We ran DFT-r2SCAN on a Se atom occupying a Te lattice site (Se_Te) (next to 1 Ag and 2 In) in AgIn5Te8 [P-42m] (1 out of 16) and found that its substitution energy is -0.27 eV. When Au substituting for Pd (site 3 of 4) in CaMg2Pd9 [P4/mmm] (1 in 18) is calculated with AM05, the density of states within about 0.4 eV of the Fermi level is 0.793 states/eV per atom. When a neutral native Ca interstitial (Ca_i) in BaCaZnS3 [Cmcm] (36-atom host supercell, chemical potentials taken from the elemental phases) is calculated with r²SCAN+D3(BJ)-ATM, the formation energy is 1.81 eV. When a TaCo2Ni(100) slab [I-4m2] (thickness t = 3.6 Å) is calculated with DFT-PBEsol, the density of states within about 0.2 eV of the Fermi level is 1.212 states/eV per atom, the spin polarisation near the Fermi level is 0.12 % and the largest spin moment on one atom is 0.785 μB. We ran DFT-HSE06 on BaCu2Te2 [Pnma] and found that its calculated widest gap near the Fermi level is 1.295 eV and its calculated gap between filled and empty levels is 1.295 eV. When Be2HgZnTe4 [Cm] is calculated with MACE-MPA-0+D3(BJ) (machine-learned potential), the volume is 26.7 Å³/atom. When Cd3Hg2S4Te [Imm2] is calculated with DFT-PBEsol, the shear modulus (Hill average) is 14.91 GPa, the Young's modulus (Hill average) is 41.10 GPa, the Poisson's ratio (Hill average) is 0.378, the longitudinal speed of sound in a polycrystal is 3.500 km/s, the transverse speed of sound in a polycrystal is 1.552 km/s and the elastic Debye temperature is 174.5 K. When CaLa5 [P4/mmm] is calculated with DFT-PBEsol, the formation energy is 0.02 eV/atom. We ran HSEsol on a Hf atom occupying a Nb lattice site (Hf_Nb) (next to 12 Al) in Ti3Nb3Al10 [Cmmm] (1 out of 6) and found that its density of states within about 0.4 eV of the Fermi level is 0.367 states/eV per atom. When a Ni5Al(10-10) slab [P-62m] (thickness t = 11.2 Å) is calculated with DFT-PBEsol, the magnetic moment is 0.22 μB/atom. When a CoIn2(100) slab [Fddd] (thickness t = 7.7 Å) is calculated with DFT-r2SCAN, the mean distance to the nearest neighbour is 2.534 Å and the distance between the film's outermost nuclei is 6.714 Å. When a K2Pb2Ge2O7(10-10) slab [P-3] (thickness t = 15.0 Å) is calculated with MS0, the ionization potential is 4.84 eV.